Calculated properties

CsBiS$_{2}$ [R-3m]
functional: DFT-PBEsol
K$_{0}$: 41 GPa

Cd$_{2}$MnI$_{6}$ [P-31m]
functional: r2SCAN+rVV10
remark: doubtful
m$_{h}$* (harmonic average over directions): 0.786 m_0

Zr$_{3}$TiO [Pm-3m]
functional: HSEsol+SOC
calculated E$_{g}$: 0.0 eV

tetragonal AgK₂OBr [P4/mmm, tetragonal]
functional: GAM
K$_{0}$: 26 GPa